- Cs$_{2}$P$_{2}$S$_{5}$O (space group Imm2): r2SCAN+D3(BJ) (remark: doubtful: it includes the strain energy of another functional's geometry) mixing energy relative to CsPS$_{3}$ and CsPO$_{3}$ in the Immm structure -1.186 meV atom⁻¹